Simulation summary

formula  case  method  mean bond length ⟨r⟩ of the stretching bonds [Å]  bond-parallel Cartesian force constant k∥ between the two bonded atoms [eV/Å²]
SiO2(101) (α-cristobalite, 4.9 single silanols/nm²)  band of the C-H stretch of CH bonded to two C and Hf (5 modes per cell) at the reacting site before the step O-Hf(C5H5)(NMe2)(OH)* + H2O → O-Hf(C5H5)(OH)2* + HNMe2 (earlier: HfCp(NMe2)3 binds at O-H and loses NMe2 as HNMe2, then H2O replaces the grafted group's NMe2 with OH, releasing HNMe2), supercell cross-section 1.6 nm²  r²SCAN+rVV10  1.082  33.6